Calculated properties

NiPt3 (space group Pmmm) | r2SCAN meta-GGA | interband ε2 (0.5 eV): 93 | interband ε2 (0.75 eV): 60 | interband ε2 (1 eV): 46 | interband ε2 (1.25 eV): 40 | interband ε2 (1.5 eV): 32 | interband ε2 (2 eV): 25
C15b-type YbCu4In | r2SCAN meta-GGA | interband ε2 (0.5 eV): 57 | interband ε2 (0.75 eV): 41 | interband ε2 (1 eV): 22 | interband ε2 (1.25 eV): 23 | interband ε2 (1.5 eV): 24 | interband ε2 (2 eV): 40